| Formula | Space group | System | Functional | Surface energy γ [J/m^2] |
|---|---|---|---|---|
| SrCa3O4(01-18) surface | No. 166 | - | r²SCAN | 0.71 |
| SrRh2Sb2(102) surface | No. 129 | - | r2SCAN+rVV10 | 1.08 |
| TiV3 | P4/nmm | (001) surface | r²SCAN | 1.64 |
| HfZr4N5 | I4/m | (001) surface | r²SCAN | 1.59 |